Calculated properties

FePd₇ (#225) by vdW-DF-C09 => density of states within about 0.4 eV of the Fermi level 1.289 states/eV per atom, spin polarisation near the Fermi level -28.42 %, largest spin moment on one atom 3.414 μB
Y₃PtAl₃Ge₂ (#189), (10-10) facet, 12.0 Å film by HSE06 hybrid DFT => density of states within about 0.2 eV of the Fermi level 0.161 states/eV per atom
MgHf2In3 (Cmmm) by BEEF-vdW => density of states within about 0.2 eV of the Fermi level 0.385 states/eV per atom
VMo (#221), (110) facet, 6.4 Å film by PET-MAD-S 1.6 (machine-learned potential) => surface energy 2.88 J/m²
Zr₃NbBi, (001)-oriented slab, about 11 Å thick (on the ordered crystal's own axes), with Sn for the outermost Bi by HSE06 hybrid DFT => work function 4.42 eV
KCoCl₃, (10-10)-oriented slab, about 12 Å thick (on the ordered crystal's own axes), with Rb for the outermost K by r2SCAN meta-GGA => electron affinity 3.76 eV
CeOs₂Si₂ (#139) by r2SCAN meta-GGA => energy of formation -0.78 eV per atom
Zn₅HgSe₆ (#1) by PET-OMat-S+D3(BJ) (machine-learned potential) => elastic Debye temperature 249.6 K